Simulation summary

amorphous InGaZnO$_4$, In atom (neighbours O at 2.11, 2.15, 2.17, 2.19 and 2.24 Å; nearest metal Zn at 3.13 Å; 2.07 Å from the defect) with the most spin in its sphere at an O vacancy (charge +1; the missing O was bonded to 3 In and 1 Ga; nearest metals In at 2.1 Å, In at 2.3 Å, Ga at 2.3 Å, In at 2.5 Å and Ga at 3.4 Å) | LAK on r2SCAN geometries (remark: a learned potential made the glass; it may ionize in a larger cell; this form is never the stable one in HSE06) | local s spin magnetization inside the PAW sphere: 0.047 electrons | l = 1 projected spin population in the atom's PAW augmentation sphere: 0.022 electrons | net spin of d character in the atom's projector augmented-wave sphere: 0.003 electrons